First-principles data

[r2SCAN meta-GGA] β-gallium oxide (space group C2/m, No. 12), tantalum substituting for gallium, ground-state structure at each charge state q (remark: not checked against measurements): relaxation volume (charge +1, Fermi level at the valence band top) = 6.7 Å³, relaxation volume (charge +1, Fermi level at the conduction band bottom) = 13.9 Å³
[DD-r2SCAN] wurtzite zinc oxide (space group P6₃mc, No. 186), titanium substituting for zinc, ground-state structure at each charge state q (remark: not checked against measurements): relaxation volume (charge +2, Fermi level at the valence band top) = 7.5 Å³, relaxation volume (charge +2, Fermi level at the conduction band bottom) = 12.4 Å³, slope of the formation energy with tensile biaxial strain in the (001) plane (charge +2, Fermi level at the valence band top) = -113 meV/%, slope of the formation energy with tensile strain under uniaxial stress along [100] (charge +2, Fermi level at the valence band top) = -31 meV/%
[DFT (PBEsol)] fcc rhodium, substitutional copper (remark: this method missed its lab check): relaxation volume = -1.5 Å³, slope of the formation energy with tensile biaxial strain in the (111) plane = 40 meV/%, slope of the formation energy with tensile strain under uniaxial stress along [100] = 11 meV/%
[HSE06 hybrid DFT] ZrSiO4 (space group I41/amd), interstitial H next to interstitial H, in its lowest form at each charge (remark: the pair may not be bound; not checked against measurements): relaxation volume (charge +2, Fermi level at the valence band top) = 4.0 Å³, relaxation volume (charge +2, Fermi level at the conduction band bottom) = 12.8 Å³, slope of the formation energy with tensile biaxial strain in the (001) plane (charge +2, Fermi level at the valence band top) = -64 meV/%, slope of the formation energy with tensile strain under uniaxial stress along [100] (charge +2, Fermi level at the valence band top, minimum over orientations) = -36 meV/%, slope of the formation energy with tensile strain under uniaxial stress along [100] (charge +2, Fermi level at the valence band top, maximum over orientations) = -25 meV/%
[r2SCAN meta-GGA] monoclinic zirconia, manganese substituting for zirconium, ground-state structure at each charge state q (remark: not checked against measurements): relaxation volume (charge 0) = -5.4 Å³
[RPBE] fcc platinum, substitutional chromium (remark: the same calculation in PBEsol missed its lab check): relaxation volume = -2.3 Å³, slope of the formation energy with tensile biaxial strain in the (111) plane = 25 meV/%, slope of the formation energy with tensile strain under uniaxial stress along [100] = 6 meV/%
[HSE06 hybrid DFT] 4H-SiC (space group P63mc), interstitial Ir, in its lowest form at each charge (remark: not checked against measurements): relaxation volume (charge -1, Fermi level at the valence band top) = 19.9 Å³, relaxation volume (charge -1, Fermi level at the conduction band bottom) = 19.5 Å³, slope of the formation energy with tensile biaxial strain in the (001) plane (charge -1, Fermi level at the valence band top) = -382 meV/%, slope of the formation energy with tensile strain under uniaxial stress along [100] (charge -1, Fermi level at the valence band top, minimum over orientations) = -169 meV/%, slope of the formation energy with tensile strain under uniaxial stress along [100] (charge -1, Fermi level at the valence band top, maximum over orientations) = -116 meV/%
[DD-r2SCAN] rutile SnO2 (space group P42/mnm), In on Sn's site, in its lowest form at each charge (remark: not checked against measurements): relaxation volume (charge -1, Fermi level at the valence band top) = 4.8 Å³, relaxation volume (charge -1, Fermi level at the conduction band bottom) = -3.8 Å³, slope of the formation energy with tensile biaxial strain in the (001) plane (charge -1, Fermi level at the valence band top) = -80 meV/%, slope of the formation energy with tensile strain under uniaxial stress along [100] (charge -1, Fermi level at the valence band top) = -16 meV/%
[HSE06 hybrid DFT] HZO (space group Pc, No. 7), nitrogen substituting for oxygen neighboring carbon substituting for oxygen, ordered alloy, lowest-energy configuration for each charge state (remark: not checked against measurements): relaxation volume (charge 0) = 3.5 Å³
[DD-r2SCAN] zincblende gallium arsenide, arsenic vacancy neighboring carbon substituting for arsenic, ground-state structure at each charge state q: relaxation volume (charge +2, Fermi level at the valence band top) = -5.5 Å³, relaxation volume (charge +2, Fermi level at the conduction band bottom) = 31.0 Å³, slope of the formation energy with tensile biaxial strain in the (001) plane (charge +2, Fermi level at the valence band top, minimum over orientations) = -3 meV/%, slope of the formation energy with tensile biaxial strain in the (001) plane (charge +2, Fermi level at the valence band top, maximum over orientations) = 46 meV/%, slope of the formation energy with tensile strain under uniaxial stress along [110] (charge +2, Fermi level at the valence band top, minimum over orientations) = -21 meV/%, slope of the formation energy with tensile strain under uniaxial stress along [110] (charge +2, Fermi level at the valence band top, maximum over orientations) = 25 meV/%
[DFT (PBEsol)] B31 nickel monosilicide, aluminum substituting for nickel (remark: not checked against measurements): relaxation volume = 7.1 Å³, slope of the formation energy with tensile biaxial strain in the (001) plane = -121 meV/%, slope of the formation energy with tensile strain under uniaxial stress along [100] = -5 meV/%
[r2SCAN meta-GGA] monoclinic HfO2 (space group P21/c), Si on Hf's site next to a vacancy of Hf, in its lowest form at each charge (remark: not checked against measurements): relaxation volume (charge -3, Fermi level at the valence band top) = 8.4 Å³, relaxation volume (charge -3, Fermi level at the conduction band bottom) = 5.8 Å³